Computed values

Langmuir–Hinshelwood step cyclo[CH(O)CHCH2CHCHCH](a) + O(a) → cyclo[CH(O)CHCHCHCHCH](a) + OH(a) over Ir(111)
functional: RPBE//rev-vdW-DF2
remark: not checked against measurements
reaction energy (each species adsorbed separately): -0.01 eV